First-principles data

Q: What does HSE06 ΔSCF on r²SCAN geometries give for the point defect F$_\text{O}$ in zircon-type HfSiO$_{4}$ (charge +1, atom: O with 1 Si at 1.59 Å and 2 Hf at 2.17 to 2.26 Å, 2.4 Å from the defect) (remark: such values missed their lab check)?
A: The O 1s core-electron binding energy shift (ΔCEBE) relative to the pristine lattice is 0.89 eV.

Task: estimate the ωB97M-V//ωB97X-D3(BJ) result for gaseous SiMe3F (name: fluorotrimethylsilane) (remark: not checked against measurements).
Answer: IP_vert 10.84 eV and adiabatic ionization potential 9.83 eV

Q: What does HSE06 on r²SCAN geometries give for a Ga atom (neighbours O at 1.83, 1.86 and 1.91 Å; nearest metal Ga at 3.06 Å; 1.82 Å from the defect) with the most spin in its sphere at an O vacancy (charge +1; the missing O was bonded to 3 Ga; nearest metals Ga at 1.8 Å, Ga at 2.1 Å, Ga at 3.0 Å, Ga at 3.2 Å and Ga at 3.3 Å) in amorphous Ga$_{2}$O$_{3}$ (remark: a learned potential made the glass; this form is never the stable one in HSE06)?
A: The s-channel spin population in the atom's projector augmented-wave sphere is 0.178 electrons, the α minus β p-electron population in the atom's PAW sphere is 0.140 electrons and the local d spin magnetization in the PAW sphere is 0.001 electrons.

Task: estimate the PBE0-D3(BJ)//ωB97X-D3(BJ) result for the gas-phase DEA reaction GeH$_{3}$(NH$_{2}$) + e⁻ → GeH$_{2}$(NH$_{2}$)⁻ + H (remark: not checked against measurements).
Answer: thermodynamic energy threshold E$_{thr}$ at 0 K 1.98 eV

Q: What does HSE06 (relaxed in HSE06) give for interstitial O$_{2}$ in low-density a-InGaZnO$_{4}$ (5.24 g/cm³) (site: beside a void, form at q = 0: triplet O$_{2}$, metal bonds: none on either O) (remark: a learned potential made the glass; not checked against measurements, and a related check on crystals missed; one site in one model)?
A: The (0/2-) thermodynamic transition level below the conduction band edge is 0.39 eV, the (0/-) thermodynamic transition level below the conduction band edge is 0.46 eV and the (-/2-) thermodynamic transition level below the conduction band edge is 0.31 eV.

Task: estimate the r2SCAN result for an H atom (of a hydroxyl; nearest O at 0.969 and 2.27 Å; its O has Zn at 2.03 Å (which has 4 O), In at 2.36 Å (6 O), In at 2.39 Å (6 O)) at interstitial H (charge +1; as a hydroxyl; nearest metals Zn at 2.4 Å, In at 2.7 Å, Ga at 2.8 Å, In at 2.8 Å and Zn at 3.0 Å) in amorphous In-Ga-Zn oxide (In:Ga:Zn = 5:1:3) (remark: such values missed their lab check, which had only other elements; a learned potential made the glass).
Answer: C_Q(²H) 0.295 MHz and EFG tensor asymmetry 0.05

Q: What does r²SCAN+rVV10 give for SF6 adsorbed on hydroxylated wurtzite ZnO(10-10), with 3.0 terminal OH, 3.0 bridging OH and 3.0 H2O per nm² (coverage 0.75 per nm², intact) (remark: not checked against measurements)?
A: The adsorption energy, defined as E(adsorbate/surface) − E(surface) − E(free adsorbate) is -0.34 eV.

Task: estimate the PBEsol result for rock salt Al0.67Sc0.33N with P on 8.33% of the anion sites (fully relaxed Al$_{32}$Sc$_{16}$P$_{4}$N$_{44}$ supercell, one special quasi-random structure) (remark: the same calculation in r2SCAN+rVV10 missed its lab check).
Answer: relative energy (wurtzite phase = 0) 132.6 meV per formula unit